DFT results

Ba2CoTeO6 (C2/m)
functional: r2SCAN+U
Te–O nearest-neighbor distance: 1.93 Å
Co–O nearest-neighbor distance: 2.04 Å
Ba–O nearest-neighbor distance: 2.85 Å

As2Cr2HNa2 (I4/mmm, tetragonal)
functional: DFT (r2SCAN)
Cr–H nearest-neighbor distance: 1.98 Å
Cr–As nearest-neighbor distance: 2.59 Å
Na–H nearest-neighbor distance: 2.64 Å

H3NiYb (Pm-3m, cubic)
functional: DFT (r2SCAN)
Ni–H nearest-neighbor distance: 1.74 Å
Yb–H nearest-neighbor distance: 2.47 Å

Sm2Pd2In (P4/mbm)
functional: DFT (r2SCAN)
nearest-neighbour spacing d(Pd–Pd): 2.79 Å
Sm–Pd nearest-neighbor distance: 2.88 Å
Pd–In nearest-neighbor distance: 3.06 Å

As2Cs2GeNa (Ibam, orthorhombic)
functional: r2SCAN+rVV10
Ge–As nearest-neighbor distance: 2.63 Å
Na–As nearest-neighbor distance: 2.97 Å
Cs–As nearest-neighbor distance: 3.61 Å

RaSe2Sr (R-3m, rhombohedral)
functional: r2SCAN+rVV10
Sr–Se nearest-neighbor distance: 3.17 Å
Ra–Se nearest-neighbor distance: 3.36 Å

CaIn4Ru (Pmma, orthorhombic)
functional: DFT (r2SCAN)
Ru–In nearest-neighbor distance: 2.63 Å
Ca–Ru nearest-neighbor distance: 3.09 Å

Ca3Cl12Tl5 (P-62m, hexagonal)
functional: r2SCAN+rVV10
Ca–Cl nearest-neighbor distance: 2.71 Å
Tl–Cl nearest-neighbor distance: 3.07 Å